DFT results

Q: What does RPBE give for a 2D sheet of In4Ga2Se3S3?
A: The ΔE_mix vs. isostructural 2D In2SeS and 2D Ga2SeS is 15.80 meV atom⁻¹.